KNbS$_{2}$(01-12) slab [R3m] by r²SCAN (remark: may be polar) -> surface energy 0.9 J/m²